DFT results

Q: What does HSE06 hybrid DFT give for Cu2MnHfS4 (I-42m) (+1% isotropic strain within the (010) plane)?
A: The magnetization M is 0.00 Bohr magnetons per atom.

Task: estimate the r2SCAN+D3(BJ) result for C2H2N2S2 (Pbca) (at p = 4.5 GPa).
Answer: lowest optical phonon frequency at Γ (imaginary shown as negative) 48.77 cm^-1

Task: estimate the SCAN+rVV10 result for C2Cl4N3P (Cmcm) (+1% isotropic strain within the (001) plane) (remark: doubtful).
Answer: electron effective mass m* 5.16 m_e

Q: What does PET-OMat-S (machine-learned potential) give for Co6Ni2AgAl6 (Fmmm) (remark: without LO-TO splitting)?
A: The highest Γ-point phonon frequency is 349 cm^-1.

Q: What does HSE06+BSE give for NaAlSiSe4 (I-4)?
A: The ground-state direct-exciton binding energy is 0.468 eV, the spectral position of the lowest-energy bright exciton is 3.640 eV and the n at 589 nm including e–h interaction is 2.511.

Task: estimate the B3LYP result for In3AlO6 (R3) (at p = 9 GPa).
Answer: calculated band gap 4.03 eV

Q: What does optB88-vdW give for MgFeIrSn (F-43m)?
A: The volume is 16.1 Å³/atom.

Task: estimate the DFT-LDA result for ScCo2 (Fd-3m) (ferromagnetic configuration).
Answer: calculated band gap 0.00 eV
Experiment gives ScCo2 (MgCu2 type, Fd-3m) a band gap of 0 eV (a metal, no gap).

Q: What does SevenNet-l3i5 (machine-learned potential) give for Sc3Cu2Si4 (C2/m)?
A: The volume is 16.0 Å³/atom.

Q: What does DFT (PBEsol) give for Sr2BO3Br (P321)?
A: The volume is 22.0 Å³/atom.

Task: estimate the GFN1-xTB (tight binding) result for Ga5N4Sb (R3m) (-0.5% isotropic strain within the (0001) plane).
Answer: volume 14.8 Å³/atom

Task: estimate the BEEF-vdW result for Ba2Ni3O8 (C2/m) (remark: doubtful).
Answer: mh* (harmonic average over directions) 4.562 m_e